compound	space group	case	method	remark	result
NiRu2Hf3	P4/mmm	(110) face, 11.3 Å film	HSE06	-	electron work function 4.3 eV
AlPt2Mg	P4/mmm	-	r2SCAN	-	average DOS within approximately ±0.4 eV of the Fermi level 0.269 states/eV per atom
VZrHf2N4	R3m	(11-20) face, 7.9 Å film	PET-MAD-S 1.6 (machine-learned potential)	-	surface energy per unit area 2.7 J/m²
La2Rh4AgAs3	P-4m2	neutral Ag-on-La antisite, 30-atom cell, from the pure elements	WC	doubtful: it includes the strain energy of another functional's geometry	E_f 3.4 eV